## Si(100)-(2×1), with one Cl on each dimer atom, reaction PH2(tBu) → PH(tBu)* + H* (opening one of the surface's Si-Si bonds; PH2(tBu) = (tert-butyl)phosphine), 1.18 nm² cell
r²SCAN+rVV10 results
remark: not checked against measurements
ΔE, separated reactants → adsorbed products: 0.38 eV

## reaction AlH2(Me-amd)* → AlH(Me-amd)* + H* on Al/Ni-terminated NiAl(110), Me-amd: N,N'-dimethylacetamidinate
r²SCAN+rVV10//rev-vdW-DF2 results
remark: this method puts whole depositions too far uphill
reaction energy for separately adsorbed reactants and products: -0.21 eV